Computed values

Within rev-vdW-DF2, the reaction Cu(hfac)* → Cu(CF3C(O)CC(CF3)O)* + H* on Al/Cu-terminated θ-CuAl2(101) (hfac: hexafluoroacetylacetonate) (remark: this method missed its lab check; the barrier may be too low, as DFT didn't follow the whole path) is found to have an activation barrier from the adsorbed reactant of 1.86 eV. Within optB88-vdW//rev-vdW-DF2, the reaction Rh(CH2CHCH2)* → Rh* + CH2CHCH2* on Al/Rh-terminated RhAl(110) precovered with 3.0 I per nm² (1.01 nm² cell) (remark: the same calculation in rev-vdW-DF2 missed its lab check on clean surfaces' barriers; DFT didn't follow the whole path) is found to have an activation barrier from the adsorbed reactant of 1.23 eV, a reverse activation barrier from the separately adsorbed products of 1.02 eV and an energy of the transition state less that on the clean surface, both relative to the gas of -0.24 eV. Within RPBE//rev-vdW-DF2, the reaction CH3OH* → CH3O* + H* on Rh(211) precovered with 1.7 (Cp) per nm² (1.78 nm² cell) (remark: the search may have missed a lower arrangement of the layer) is found to have an activation barrier from the adsorbed reactant of 0.66 eV and a reverse activation barrier from the separately adsorbed products of 1.24 eV. the reaction Si2Cl6* → 2 SiCl3* on Si-terminated CoSi2(111) precovered with 3.4 acac per nm² (1.49 nm² cell, acac: acetylacetonate) was studied in rev-vdW-DF2 (remark: this method missed its lab check on clean surfaces' barriers; the surface itself rearranges; the layer rearranges into a lower form than its reference; the layer has a lower arrangement that the search missed; counts from the reactant's rearranged layer; the top may be too high, as its layer is in a higher form than the reactant's; the barrier may be too low, as DFT didn't follow the whole path), where its activation barrier from the adsorbed reactant equals 1.48 eV. Within r2SCAN+rVV10//rev-vdW-DF2, the SiH2I2* → SiH2I* + I* elementary reaction on Si-terminated IrSi ((011) facet, axes b < a < c) with an Si precoverage of 7.6 per nm² (1.57 nm² cell) (remark: the same calculation in rev-vdW-DF2 missed its lab check on clean surfaces' barriers; DFT didn't follow the whole path) is found to have an activation barrier from the adsorbed reactant of 0.11 eV and an energy of the transition state relative to the gas-phase reactant of -0.51 eV. Within r2SCAN+rVV10//rev-vdW-DF2, the reaction AlI3* → AlI2* + I* on Al/Ir-terminated IrAl(110) precovered with 9.8 F per nm² (1.02 nm² cell) (remark: the same calculation in rev-vdW-DF2 missed its lab check on clean surfaces' barriers; the surface itself rearranges; the layer rearranges into a higher form than its reference, and a lower one may exist; an adsorbate has partly split; it may split as it lands; a ligand has nearly left the adsorbed molecule; the layer has a lower arrangement that the search missed; the barrier may be too high, as the path starts above the reactants' lowest state; the saddle has no imaginary mode on a rigid slab; the search may have missed a lower arrangement of the layer; may include a further rebuilding of the surface) is found to have an activation barrier from the adsorbed reactant of 0.36 eV. CH3C(CH3)NCH* → CH3C(CH2)NCH* + H* on the Ni/Si-terminated NiSi(010) surface (lattice parameters b < a < c) was studied in rev-vdW-DF2 (remark: this method missed its lab check), where its activation barrier from the adsorbed reactant equals 0.86 eV. the reaction cyclo[CH2CH2CH2CHCH]* → cyclo[CH2CH2CHCHCH]* + H* on Al-terminated D023-ZrAl3(110) was studied in optB88-vdW//rev-vdW-DF2 (remark: the same calculation in rev-vdW-DF2 missed its lab check), where its activation barrier from the adsorbed reactant equals 1.15 eV and its energy of the transition state relative to the gas-phase reactant equals 0.09 eV. Within rev-vdW-DF2, the elementary step BH2N(C(CH3)(NCH(CH3)2))(CH(CH3)2)* → BHN(C(CH3)(NCH(CH3)2))(CH(CH3)2)* + H* over Co(0001) (remark: this method missed its lab check; a lower, chelated state may have been missed) is found to have an activation barrier from the adsorbed reactant of 0.40 eV. the reaction Ni(tmeda)Cl2* → NiCl2* + tmeda* on Al/Ni-terminated NiAl(110) precovered with 21.9 Ni per nm² (1.64 nm² cell, tmeda: tetramethylethylenediamine) was studied in RPBE//rev-vdW-DF2 (remark: may include the slab's own magnetism; the program warned about an electronic state; an adsorbed state may be short-lived; the path may rise further; only an estimate, as no saddle converged; may be bound too weakly, as this method favours another spin; the top lies below the separated reactants or products), where its activation barrier from the adsorbed reactant equals -0.04 eV. Within rev-vdW-DF2, the elementary step Si2H6* → SiH3SiH2* + H* on O-covered Ru(10-15) with 8.9 preadsorbed O atoms per nm² (1.35 nm² cell) (remark: this method missed its lab check on clean surfaces' barriers; it may split as it lands; the search may have missed a lower arrangement of the layer; the barrier may be too low, as DFT didn't follow the whole path) is found to have an activation barrier from the adsorbed reactant of 0.06 eV. Within RPBE//rev-vdW-DF2, Ir(acac)3* -> Ir(CH3C(O)CC(CH3)O)(acac)2* + H* on Ir(111), CH3 precoverage 3.7 per nm² (1.61 nm² cell, acac: acetylacetonate) (remark: the reactant is unbound in this method, so this means little) is found to have an activation barrier from the adsorbed reactant of 0.55 eV. Within rev-vdW-DF2, the reaction Rh(CH2CHCH2)(CO)2* → Rh(CH2CHCH)(CO)2* + H* on Si-terminated MnP-type RhSi(011) (axes b < a < c) precovered with 12.6 H per nm² (1.58 nm² cell) (remark: this method missed its lab check on clean surfaces' barriers; the layer rearranges into a higher form than its reference, and a lower one may exist) is found to have an activation barrier from the adsorbed reactant of 1.98 eV, an energy of the transition state relative to the gas-phase reactant of 0.29 eV and an energy of the transition state less that on the clean surface, both relative to the gas of 1.73 eV. Within r2SCAN+rVV10//rev-vdW-DF2, splitting of SiF2CH3* into CH3* + SiF2* on the mixed silicon/titanium-terminated Ti5Si3(0001) surface (remark: the same calculation in rev-vdW-DF2 missed its lab check; run without spin, with rev-vdW-DF2's change with spin added; the program warned about an electronic state) is found to have an activation barrier from the adsorbed reactant of 1.73 eV. Within optB88-vdW//rev-vdW-DF2, the reaction Ti(N(CH3)2)4* → Ti(CH3NCH2)(N(CH3)2)3* + H* on Si-terminated C54-TiSi2(111) precovered with 5.5 I per nm² (1.82 nm² cell) (remark: the same calculation in rev-vdW-DF2 missed its lab check on clean surfaces' barriers; the barrier may be too high, as the path starts above the reactants' lowest state) is found to have an activation barrier from the adsorbed reactant of 0.76 eV. Within r2SCAN+rVV10//rev-vdW-DF2, the decomposition of surface-bound CH3CH2OH to surface-bound CH3CH2O and H on Mo(110) with 3.6 coadsorbed PF3 per nm² (1.12 nm² cell) (remark: the same calculation in rev-vdW-DF2 missed its lab check on clean surfaces' barriers) is found to have an activation barrier from the adsorbed reactant of 0.26 eV, a reverse activation barrier from the separately adsorbed products of 1.86 eV and an energy of the transition state less that on the clean surface, both relative to the gas of -0.21 eV. the reaction Ta((CH3)3CN)(N(CH3)2)2(NH2)* → Ta((CH3)3CN)(N(CH3)2)2(NH)* + H* on N-terminated ε-TaN(10-11) was studied in optB88-vdW//rev-vdW-DF2 (remark: the same calculation in rev-vdW-DF2 missed its lab check), where its activation barrier from the adsorbed reactant equals 1.12 eV. the reaction HfCp(NH)Cl2* → HfCpNCl2* + H* on Hf/N-terminated HfN(100) was studied in r2SCAN+rVV10//rev-vdW-DF2 (remark: the same calculation in rev-vdW-DF2 missed its lab check; the barrier may be too low, as DFT didn't follow the whole path), where its activation barrier from the adsorbed reactant equals 1.46 eV. the surface reaction SiH2Cl2* → SiH2Cl* + Cl* on the (100) face of δ-Ni2Si (lattice axes ordered b < a < c) with Ni termination and 22.9 preadsorbed Ni per nm² (1.05 nm² cell) was studied in rev-vdW-DF2 (remark: this method missed its lab check on clean surfaces' barriers; an adsorbed state may be short-lived; it may split as it lands; the path may rise further; only an estimate, as no saddle converged; further bonds break past the saddle), where its activation barrier from the adsorbed reactant equals 0.03 eV. WO2Cl* → WO2* + Cl* on O-precovered, Si-terminated tetragonal WSi2(112) (12.9 O/nm²) (1.24 nm² cell) was studied in rev-vdW-DF2 (remark: this method missed its lab check on clean surfaces' barriers; the surface itself rearranges; the layer rearranges into a higher form than its reference, and a lower one may exist; the saddle has no imaginary mode on a rigid slab; may include a further rebuilding of the surface), where its activation barrier from the adsorbed reactant equals 0.35 eV and its reverse activation barrier from the separately adsorbed products equals 0.23 eV. Within rev-vdW-DF2, the reaction CH2CO* → CH2* + CO* on Al/Ru-terminated RuAl(110) (remark: this method missed its lab check; the saddle is mainly another motion than the bond's breaking) is found to have an activation barrier from the adsorbed reactant of 0.64 eV and an energy of the transition state relative to the gas-phase reactant of -1.49 eV. Within RPBE//rev-vdW-DF2, the elementary step Si(CH3)2* + * → SiCH3* + CH3* on Pt(111) is found to have an activation barrier from the adsorbed reactant of 0.50 eV. Within rev-vdW-DF2, the reaction Mo((CH3)3CN)2(N(CH3)2)2* → Mo(CH3C(CH2)(CH3)N)((CH3)3CN)(N(CH3)2)2* + H* on Si-terminated tetragonal MoSi2(112) precovered with 19.4 Mo per nm² (1.65 nm² cell) (remark: this method missed its lab check on clean surfaces' barriers; an adsorbed state may be short-lived) is found to have an activation barrier from the adsorbed reactant of 0.60 eV. Within optB88-vdW//rev-vdW-DF2, SiHI2_ad → SiHI_ad + I_ad on the (010) facet of ScSi terminated by both Sc and Si (axis lengths c < a < b) (remark: the same calculation in rev-vdW-DF2 missed its lab check; the saddle has no imaginary mode on a rigid slab; a reactant or product has no intact minimum; further bonds break past the saddle) is found to have an activation barrier from the adsorbed reactant of 0.00 eV.